Computed values

At the rev-vdW-DF2 level, the band of the umbrella of CH3 bonded to Ga (2 modes per cell) at the reacting site after the step Ga(CH3)3(g) → Ga(CH3)2* + CH3* (at two bonded surface atoms (bare Si and bare Si)) on otherwise H-covered Si(110) (1.3 nm² cell) (remark: not checked against measurements; the product may have lower forms) shows a per-cell infrared absorption intensity for light polarized normal to the surface of 1.1 km/mol. According to r²SCAN with semicore states, an O atom (bonded to 2 In and 2 Zn at 1.97 to 2.24 Å) in amorphous phase of In-Ga-Zn-O with 5:1:6 cation stoichiometry (defect-free, quenched sample 6) (remark: such values missed their lab check; a learned potential made the glass) has an electric quadrupole coupling constant C_Q of the O-17 nucleus of 1.89 MHz. According to HSE, interstitial F in CaF2 (Fm-3m) (net spin 1 μB at charge 0 and 0 μB at charge -1) (remark: such values missed their lab check) has an accepting-mode phonon energy ħΩ for charge state 0, along the 0/-1 configuration coordinate of 41 meV, a relaxation energy in charge state -1, from the equilibrium geometry of charge state 0 of 2.77 eV, a S (q = -1, from the q = 0 geometry) of 67, an accepting-mode phonon energy ħΩ for charge state -1, along the 0/-1 configuration coordinate of 38 meV and an emission linewidth at 0 K for electron capture by the 0 charge state of 0.91 eV. At the LDA level, ZrO2 in the antipolar Pbca structure, dual-substituted on the cation sublattice with 6.25% La and 6.25% Ta (clamped to the polar phase's (001) plane at +2% biaxial strain, in its own lowest orientation, one quasi-random Zr28La2Ta2O64 cell) (remark: not checked against measurements) shows a total energy relative to the ferroelectric orthorhombic (Pca2_1) film of -17.9 meV per formula unit.